Computed values

Within r2SCAN+rVV10, a C atom (in C5H13O2Si; bonded to 2 H and 2 C) of the adsorbed product of the step O-H* + Si(nPr)(OMe)3 → O-Si(nPr)(OMe)2* + MeOH on α-cristobalite SiO₂ (101) with silanol number αOH = 4.9 nm⁻² (single silanols) (adsorption density 0.61 nm⁻²) (remark: the product may have lower forms) is found to have a bond length C-H of 1.09 Å, a shortest bond length C-C of 1.52 Å, a longest bond length C-C of 1.54 Å and a height above the adsorbate-free surface's top heavy atom of 1.7 Å. A C atom (bonded to 3 H and Si; one of 2 alike) of intact adsorbed SiMe2(NMe2)2 on clean NiAl(110) slab (adsorption density 1.08 nm⁻²) was studied in r2SCAN+rVV10, where its bond length C-H equals 1.09 Å, its bond length C-Si equals 1.85 Å and its height above the adsorbate-free surface's top heavy atom equals 3.4 Å. A C atom (bonded to 3 H and N; one of 4 alike) of intact adsorbed SiMe2(NMe2)2 on pristine surface of amorphous InGaZnO₄ (adsorption density 0.86 nm⁻²) was studied in r2SCAN+rVV10 (remark: one small patch, and a learned potential made the glass), where its bond length C-H equals 1.09 Å, its bond length C-N equals 1.49 Å and its height above the adsorbate-free surface's top heavy atom equals 1.1 Å. Within r2SCAN+rVV10, a C atom (in CH3Cl2Si; bonded to 3 H and Si) of reacted SiMeCl3 (split into CH3Cl2Si (on O) and Cl (with no bond to the surface)) on amorphous Al₂O₃ surface at a coverage of 7.2 OH per nm² (adsorption density 0.90 nm⁻²) (remark: one small patch, and a learned potential made the glass; the surface is metastable, as it has a lower form; other products may be lower) is found to have a bond length C-H of 1.09 Å, a bond length C-Si of 1.84 Å and a height above the adsorbate-free surface's top heavy atom of 1.0 Å.